First-principles data

the gas-phase ligand exchange CoCl2 + Al(CH3)3 → Co(CH3)Cl + Al(CH3)2Cl / collision-limit rate theory on PBE0-D3(BJ)//ωB97X-D3(BJ) (remark: not checked against measurements; no saddle was found, and the real rate may be far lower; the pair may be trapped as a complex) / upper bound on log10 k_HPL at 100 °C (k in cm³/molecule/s): -9.5 / upper bound on log10 k_HPL at 200 °C (k in cm³/molecule/s): -9.4 / upper bound on log10 k_HPL at 300 °C (k in cm³/molecule/s): -9.4 / upper bound on log10 k_HPL at 400 °C (k in cm³/molecule/s): -9.4
metathesis reaction CuI + Si₂H₆ → CuH + SiH₃SiH₂I in the gas phase / collision-limit rate theory on r²SCAN-D4//ωB97X-D3(BJ) (remark: not checked against measurements; no saddle was found, and the real rate may be far lower) / upper bound on log10 k_HPL at 100 °C (k in cm³/molecule/s): -19.7 / upper bound on log10 k_HPL at 200 °C (k in cm³/molecule/s): -17.4 / upper bound on log10 k_HPL at 300 °C (k in cm³/molecule/s): -15.9 / upper bound on log10 k_HPL at 400 °C (k in cm³/molecule/s): -14.9
gas-phase insertion reaction of SiCl₂ with HfCl₄ giving Hf(SiCl₃)Cl₃ / collision-limit rate theory on PBE0-D3(BJ)//ωB97X-D3(BJ) (remark: the same calculation in ωB97M-V missed its lab check on rates; no saddle was found, and the real rate may be far lower; may be far slower at low pressure; the bond is only partly broken in the product) / upper bound on log10 k_HPL at 100 °C (k in cm³/molecule/s): -9.6 / upper bound on log10 k_HPL at 200 °C (k in cm³/molecule/s): -9.6 / upper bound on log10 k_HPL at 300 °C (k in cm³/molecule/s): -9.9 / upper bound on log10 k_HPL at 400 °C (k in cm³/molecule/s): -10.4
ligand exchange between InCl₃ and SiH₃N(CH₃)₂ to give In(N(CH₃)₂)Cl₂ and SiH₃Cl in the gas phase / collision-limit rate theory on PW6B95-D3(BJ)//ωB97X-D3(BJ) (remark: not checked against measurements; no saddle was found, and the real rate may be far lower; the pair may be trapped as a complex) / upper bound on log10 k_HPL at 100 °C (k in cm³/molecule/s): -16.5 / upper bound on log10 k_HPL at 200 °C (k in cm³/molecule/s): -15.1 / upper bound on log10 k_HPL at 300 °C (k in cm³/molecule/s): -14.2 / upper bound on log10 k_HPL at 400 °C (k in cm³/molecule/s): -13.6
metathesis reaction TaI₅ + AlCl₃ → TaClI₄ + AlCl₂I in the gas phase / collision-limit rate theory on ωB97M-V//ωB97X-D3(BJ) (remark: not checked against measurements; no saddle was found, and the real rate may be far lower) / upper bound on log10 k_HPL at 100 °C (k in cm³/molecule/s): -9.7 / upper bound on log10 k_HPL at 200 °C (k in cm³/molecule/s): -9.6 / upper bound on log10 k_HPL at 300 °C (k in cm³/molecule/s): -9.6 / upper bound on log10 k_HPL at 400 °C (k in cm³/molecule/s): -9.6
metathesis reaction RhH(CO)₄ + AlCl₃ → RhCl(CO)₄ + AlHCl₂ in the gas phase / collision-limit rate theory on r²SCAN-D4//ωB97X-D3(BJ) (remark: not checked against measurements; no saddle was found, and the real rate may be far lower) / upper bound on log10 k_HPL at 100 °C (k in cm³/molecule/s): -29.9 / upper bound on log10 k_HPL at 200 °C (k in cm³/molecule/s): -25.5 / upper bound on log10 k_HPL at 300 °C (k in cm³/molecule/s): -22.6 / upper bound on log10 k_HPL at 400 °C (k in cm³/molecule/s): -20.5
metathesis reaction HfF₄ + Zn(C₂H₅)₂ → Hf(C₂H₅)F₃ + Zn(C₂H₅)F in the gas phase / collision-limit rate theory on CCSD(T)//ωB97X-D3(BJ) (remark: not checked against measurements; no saddle was found, and the real rate may be far lower) / upper bound on log10 k_HPL at 100 °C (k in cm³/molecule/s): -23.5 / upper bound on log10 k_HPL at 200 °C (k in cm³/molecule/s): -20.3 / upper bound on log10 k_HPL at 300 °C (k in cm³/molecule/s): -18.2 / upper bound on log10 k_HPL at 400 °C (k in cm³/molecule/s): -16.7
gas-phase ligand exchange CuI + SiH3N(CH3)2 → Cu(N(CH3)2) + SiH3I / collision-limit rate theory on ωB97M-V//ωB97X-D3(BJ) (remark: not checked against measurements; no saddle was found, and the real rate may be far lower; the pair may be trapped as a complex) / upper bound on log10 k_HPL at 100 °C (k in cm³/molecule/s): -32.7 / upper bound on log10 k_HPL at 200 °C (k in cm³/molecule/s): -27.7 / upper bound on log10 k_HPL at 300 °C (k in cm³/molecule/s): -24.4 / upper bound on log10 k_HPL at 400 °C (k in cm³/molecule/s): -22.1
metathesis reaction MoO₂Cl₂ + BH₃ → MoH(O)₂Cl + BH₂Cl in the gas phase / collision-limit rate theory on PW6B95-D3(BJ)//ωB97X-D3(BJ) (remark: not checked against measurements; no saddle was found, and the real rate may be far lower; a second search found a slower path, over a saddle) / upper bound on log10 k_HPL at 100 °C (k in cm³/molecule/s): -12.2 / upper bound on log10 k_HPL at 200 °C (k in cm³/molecule/s): -11.3 / upper bound on log10 k_HPL at 300 °C (k in cm³/molecule/s): -10.8 / upper bound on log10 k_HPL at 400 °C (k in cm³/molecule/s): -10.4
the gas-phase ligand exchange TiF4 + BH3 → TiHF3 + BH2F / collision-limit rate theory on PW6B95-D3(BJ)//ωB97X-D3(BJ) (remark: not checked against measurements; no saddle was found, and the real rate may be far lower) / upper bound on log10 k_HPL at 100 °C (k in cm³/molecule/s): -13.8 / upper bound on log10 k_HPL at 200 °C (k in cm³/molecule/s): -12.6 / upper bound on log10 k_HPL at 300 °C (k in cm³/molecule/s): -11.7 / upper bound on log10 k_HPL at 400 °C (k in cm³/molecule/s): -11.1
bimolecular gas-phase abstraction step Br + SiH₃CH₃ → SiH₂CH₃ + HBr / collision-limit rate theory on PW6B95-D3(BJ)//ωB97X-D3(BJ) (remark: no saddle was found, and the real rate may be far lower) / upper bound on log10 k_HPL at 100 °C (k in cm³/molecule/s): -10.6 / upper bound on log10 k_HPL at 200 °C (k in cm³/molecule/s): -10.0 / upper bound on log10 k_HPL at 300 °C (k in cm³/molecule/s): -9.6 / upper bound on log10 k_HPL at 400 °C (k in cm³/molecule/s): -9.5
gas-phase protolysis Co(acac)2 + N2H4 → Co(NH2NH)(acac) + Hacac, Hacac: acetylacetone (enol), acac: acetylacetonate / collision-limit rate theory on ωB97M-V//ωB97X-D3(BJ) (remark: this method missed its lab check on rates; no saddle was found, and the real rate may be far lower; a ground state's spin is unsure) / upper bound on log10 k_HPL at 100 °C (k in cm³/molecule/s): -26.7 / upper bound on log10 k_HPL at 200 °C (k in cm³/molecule/s): -22.5 / upper bound on log10 k_HPL at 300 °C (k in cm³/molecule/s): -19.7 / upper bound on log10 k_HPL at 400 °C (k in cm³/molecule/s): -17.8
gas-phase abstraction reaction of VCl₄ with SiH₃ to give VCl₃ and SiH₃Cl / collision theory for hard spheres 5 Å across (remark: not checked against measurements; no saddle was found, and the real rate may be far lower) / upper bound on log10 k_HPL at 100 °C (k in cm³/molecule/s): -9.4 / upper bound on log10 k_HPL at 200 °C (k in cm³/molecule/s): -9.3 / upper bound on log10 k_HPL at 300 °C (k in cm³/molecule/s): -9.3 / upper bound on log10 k_HPL at 400 °C (k in cm³/molecule/s): -9.2
metathesis reaction NbBr₅ + Al(CH₃)₂Cl → NbBr₄Cl + Al(CH₃)₂Br in the gas phase / collision-limit rate theory on PW6B95-D3(BJ)//ωB97X-D3(BJ) (remark: not checked against measurements; no saddle was found, and the real rate may be far lower) / upper bound on log10 k_HPL at 100 °C (k in cm³/molecule/s): -10.0 / upper bound on log10 k_HPL at 200 °C (k in cm³/molecule/s): -9.9 / upper bound on log10 k_HPL at 300 °C (k in cm³/molecule/s): -9.8 / upper bound on log10 k_HPL at 400 °C (k in cm³/molecule/s): -9.7
the gas-phase ligand exchange CuCl + AlH3 → CuH + AlH2Cl / collision theory for hard spheres 5 Å across (remark: not checked against measurements; no saddle was found, and the real rate may be far lower; the pair may be trapped as a complex) / upper bound on log10 k_HPL at 100 °C (k in cm³/molecule/s): -9.3 / upper bound on log10 k_HPL at 200 °C (k in cm³/molecule/s): -9.3 / upper bound on log10 k_HPL at 300 °C (k in cm³/molecule/s): -9.2 / upper bound on log10 k_HPL at 400 °C (k in cm³/molecule/s): -9.2
reaction of IrCl₃ with CH₃OH to form Ir(CH₃O)Cl₂ and HCl in the gas phase / collision-limit rate theory on PBE0-D3(BJ)//ωB97X-D3(BJ) (remark: the same calculation in ωB97M-V missed its lab check on rates; no saddle was found, and the real rate may be far lower; a ground state's spin is unsure; needs a change of spin, so may be far slower; the pair may be trapped as a complex; a second search found a slower path, over a saddle; strong spin-orbit coupling is left out) / common logarithm of an upper bound on the second-order rate constant in cm³/molecule/s (100 °C, singlet reaction path, infinite-pressure limit): -14.6 / common logarithm of an upper bound on the second-order rate constant in cm³/molecule/s (200 °C, singlet reaction path, infinite-pressure limit): -13.8 / common logarithm of an upper bound on the second-order rate constant in cm³/molecule/s (300 °C, singlet reaction path, infinite-pressure limit): -13.3 / common logarithm of an upper bound on the second-order rate constant in cm³/molecule/s (400 °C, singlet reaction path, infinite-pressure limit): -12.9
ligand exchange between HfF₄ and SiH₃N(CH₃)₂ to give Hf(N(CH₃)₂)F₃ and SiH₃F in the gas phase / collision-limit rate theory on PW6B95-D3(BJ)//ωB97X-D3(BJ) (remark: not checked against measurements; no saddle was found, and the real rate may be far lower; a second search found a slower path, over a saddle) / upper bound on log10 k_HPL at 100 °C (k in cm³/molecule/s): -12.2 / upper bound on log10 k_HPL at 200 °C (k in cm³/molecule/s): -11.6 / upper bound on log10 k_HPL at 300 °C (k in cm³/molecule/s): -11.2 / upper bound on log10 k_HPL at 400 °C (k in cm³/molecule/s): -11.0
gas-phase abstraction reaction of WCl₅ with SiH₃ to give WCl₄ and SiH₃Cl / collision theory for hard spheres 5 Å across (remark: not checked against measurements; no saddle was found, and the real rate may be far lower) / upper bound on log10 k_HPL at 100 °C (k in cm³/molecule/s): -9.4 / upper bound on log10 k_HPL at 200 °C (k in cm³/molecule/s): -9.3 / upper bound on log10 k_HPL at 300 °C (k in cm³/molecule/s): -9.3 / upper bound on log10 k_HPL at 400 °C (k in cm³/molecule/s): -9.3
gas-phase formation of Sc(SiH₃)Br₂ and HBr from ScBr₃ and SiH₄ by silylation / collision-limit rate theory on ωB97M-V//ωB97X-D3(BJ) (remark: not checked against measurements; no saddle was found, and the real rate may be far lower) / upper bound on log10 k_HPL at 100 °C (k in cm³/molecule/s): -39.0 / upper bound on log10 k_HPL at 200 °C (k in cm³/molecule/s): -32.4 / upper bound on log10 k_HPL at 300 °C (k in cm³/molecule/s): -28.1 / upper bound on log10 k_HPL at 400 °C (k in cm³/molecule/s): -25.1
the gas-phase reaction Hf(N(CH3)2)4 + SiH(NH2)3 → HfH(N(CH3)2)3 + Si(NH2)3(N(CH3)2), second reactant: a molecular model of a hydride on nitride; surface modeled: silicon nitride / collision-limit rate theory on ωB97M-V//ωB97X-D3(BJ) (remark: not checked against measurements; no saddle was found, and the real rate may be far lower) / upper bound on log10 k_HPL at 100 °C (k in cm³/molecule/s): -13.2 / upper bound on log10 k_HPL at 200 °C (k in cm³/molecule/s): -12.4 / upper bound on log10 k_HPL at 300 °C (k in cm³/molecule/s): -11.9 / upper bound on log10 k_HPL at 400 °C (k in cm³/molecule/s): -11.5
gas-phase ligand exchange Al(CH3CH(CH3)O)(CH3)2 + Zn(C2H5)2 → Al(C2H5)(CH3)2 + Zn(CH3CH(CH3)O)(C2H5) / collision-limit rate theory on CCSD(T)//ωB97X-D3(BJ) (remark: not checked against measurements; no saddle was found, and the real rate may be far lower) / upper bound on log10 k_HPL at 100 °C (k in cm³/molecule/s): -20.5 / upper bound on log10 k_HPL at 200 °C (k in cm³/molecule/s): -18.1 / upper bound on log10 k_HPL at 300 °C (k in cm³/molecule/s): -16.6 / upper bound on log10 k_HPL at 400 °C (k in cm³/molecule/s): -15.4
metathesis reaction TaF₅ + BH₃ → TaHF₄ + BH₂F in the gas phase / collision-limit rate theory on ωB97M-V//ωB97X-D3(BJ) (remark: not checked against measurements; no saddle was found, and the real rate may be far lower) / upper bound on log10 k_HPL at 100 °C (k in cm³/molecule/s): -11.0 / upper bound on log10 k_HPL at 200 °C (k in cm³/molecule/s): -10.3 / upper bound on log10 k_HPL at 300 °C (k in cm³/molecule/s): -10.0 / upper bound on log10 k_HPL at 400 °C (k in cm³/molecule/s): -9.7
the gas-phase ligand exchange MoO2Br2 + AlI3 → MoO2BrI + AlBrI2 / collision theory for hard spheres 5 Å across (remark: not checked against measurements; no saddle was found, and the real rate may be far lower) / upper bound on log10 k_HPL at 100 °C (k in cm³/molecule/s): -9.8 / upper bound on log10 k_HPL at 200 °C (k in cm³/molecule/s): -9.7 / upper bound on log10 k_HPL at 300 °C (k in cm³/molecule/s): -9.7 / upper bound on log10 k_HPL at 400 °C (k in cm³/molecule/s): -9.7
gas-phase ligand exchange Al(CH3CH(CH3)O)(CH3)2 + AlH3 → AlH(CH3)2 + AlH2(CH3CH(CH3)O) / collision-limit rate theory on CCSD(T)//ωB97X-D3(BJ) (remark: not checked against measurements; no saddle was found, and the real rate may be far lower; the pair may be trapped as a complex) / upper bound on log10 k_HPL at 100 °C (k in cm³/molecule/s): -9.5 / upper bound on log10 k_HPL at 200 °C (k in cm³/molecule/s): -9.4 / upper bound on log10 k_HPL at 300 °C (k in cm³/molecule/s): -9.4 / upper bound on log10 k_HPL at 400 °C (k in cm³/molecule/s): -9.3
metathesis reaction Al(CH₃)₂Cl + Zn(C₂H₅)₂ → Al(C₂H₅)(CH₃)Cl + Zn(C₂H₅)(CH₃) in the gas phase / collision-limit rate theory on CCSD(T)//ωB97X-D3(BJ) (remark: not checked against measurements; no saddle was found, and the real rate may be far lower) / upper bound on log10 k_HPL at 100 °C (k in cm³/molecule/s): -9.7 / upper bound on log10 k_HPL at 200 °C (k in cm³/molecule/s): -9.6 / upper bound on log10 k_HPL at 300 °C (k in cm³/molecule/s): -9.6 / upper bound on log10 k_HPL at 400 °C (k in cm³/molecule/s): -9.6
gas-phase oxidative addition CoCp(CO) + SiH2Cl2 → Co(SiH2Cl)CpCl(CO) / collision-limit rate theory on ωB97M-V//ωB97X-D3(BJ) (remark: this method missed its lab check on rates; no saddle was found, and the real rate may be far lower; needs a change of spin, so may be far slower; may be far slower at low pressure) / common logarithm of an upper bound on the second-order rate constant in cm³/molecule/s (100 °C, singlet reaction path, infinite-pressure limit): -11.7 / common logarithm of an upper bound on the second-order rate constant in cm³/molecule/s (200 °C, singlet reaction path, infinite-pressure limit): -12.5 / common logarithm of an upper bound on the second-order rate constant in cm³/molecule/s (300 °C, singlet reaction path, infinite-pressure limit): -13.1 / common logarithm of an upper bound on the second-order rate constant in cm³/molecule/s (400 °C, singlet reaction path, infinite-pressure limit): -13.4
CoH(tmeda)Cl + AlH₂Cl product channel of the gas-phase Co(tmeda)Cl₂ + AlH₃ reaction, tmeda: tetramethylethylenediamine / collision-limit rate theory on ωB97M-V//ωB97X-D3(BJ) (remark: not checked against measurements; no saddle was found, and the real rate may be far lower; the pair may be trapped as a complex) / upper bound on log10 k_HPL at 100 °C (k in cm³/molecule/s): -10.7 / upper bound on log10 k_HPL at 200 °C (k in cm³/molecule/s): -10.1 / upper bound on log10 k_HPL at 300 °C (k in cm³/molecule/s): -9.8 / upper bound on log10 k_HPL at 400 °C (k in cm³/molecule/s): -9.6
the gas-phase protolysis RhCl(CO)2 + (CH3)3CNH2 → Rh((CH3)3CNH)(CO)2 + HCl / collision-limit rate theory on r²SCAN-D4//ωB97X-D3(BJ) (remark: the same calculation in ωB97M-V missed its lab check on rates; no saddle was found, and the real rate may be far lower; the pair may be trapped as a complex) / upper bound on log10 k_HPL at 100 °C (k in cm³/molecule/s): -18.8 / upper bound on log10 k_HPL at 200 °C (k in cm³/molecule/s): -17.2 / upper bound on log10 k_HPL at 300 °C (k in cm³/molecule/s): -16.1 / upper bound on log10 k_HPL at 400 °C (k in cm³/molecule/s): -15.4
metathesis reaction Nb(CH₃)₃Cl₂ + AlH₃ → NbH(CH₃)₃Cl + AlH₂Cl in the gas phase / collision-limit rate theory on CCSD(T)//ωB97X-D3(BJ) (remark: not checked against measurements; no saddle was found, and the real rate may be far lower) / upper bound on log10 k_HPL at 100 °C (k in cm³/molecule/s): -9.5 / upper bound on log10 k_HPL at 200 °C (k in cm³/molecule/s): -9.4 / upper bound on log10 k_HPL at 300 °C (k in cm³/molecule/s): -9.3 / upper bound on log10 k_HPL at 400 °C (k in cm³/molecule/s): -9.3
reaction of WOF₄ with HCOOH to form WO(HCOO)F₃ and HF in the gas phase / collision-limit rate theory on CCSD(T)//ωB97X-D3(BJ) (remark: the same calculation in ωB97M-V missed its lab check on rates; no saddle was found, and the real rate may be far lower) / upper bound on log10 k_HPL at 100 °C (k in cm³/molecule/s): -11.1 / upper bound on log10 k_HPL at 200 °C (k in cm³/molecule/s): -10.9 / upper bound on log10 k_HPL at 300 °C (k in cm³/molecule/s): -10.8 / upper bound on log10 k_HPL at 400 °C (k in cm³/molecule/s): -10.6
the gas-phase reaction HfCpCl3 + Si(O)(OSiH3)2 → Hf(OSiCl(OSiH3)2)CpCl2, second reactant: a molecular model of a silanone, which is an Si=O; surface modeled: silica / collision theory for hard spheres 5 Å across (remark: not checked against measurements; no saddle was found, and the real rate may be far lower) / upper bound on log10 k_HPL at 100 °C (k in cm³/molecule/s): -9.7 / upper bound on log10 k_HPL at 200 °C (k in cm³/molecule/s): -9.6 / upper bound on log10 k_HPL at 300 °C (k in cm³/molecule/s): -9.6 / upper bound on log10 k_HPL at 400 °C (k in cm³/molecule/s): -9.5
the gas-phase ligand exchange ZrCl4 + AlH3 → ZrHCl3 + AlH2Cl / collision-limit rate theory on PBE0-D3(BJ)//ωB97X-D3(BJ) (remark: not checked against measurements; no saddle was found, and the real rate may be far lower) / upper bound on log10 k_HPL at 100 °C (k in cm³/molecule/s): -13.4 / upper bound on log10 k_HPL at 200 °C (k in cm³/molecule/s): -12.1 / upper bound on log10 k_HPL at 300 °C (k in cm³/molecule/s): -11.3 / upper bound on log10 k_HPL at 400 °C (k in cm³/molecule/s): -10.8